First-principles data

crystal & symmetry & case & theory & remark & result & measured \\
\hline
tetragonal Li2O & P4_2/mnm & [100] axis strained by +1.5%, remaining dimensions unchanged & HSE06 & - & theoretical band gap 5.09 eV & unstrained Li2O (Fm-3m): band gap 8.0 eV (single crystal) \\
IrC2 & Immm & - & MS2 & doubtful: it includes the strain energy of another functional's geometry & formation energy 1.14 eV per atom & - \\
HfTi3Zn2 & P4mm & - & PBEsol & - & lowest optical phonon at the zone centre (negative if imaginary) 100.8 cm⁻¹ & - \\
BaInSiF & P4/nmm & - & HSE06 & - & volume 24.0 Å³ per atom & - \\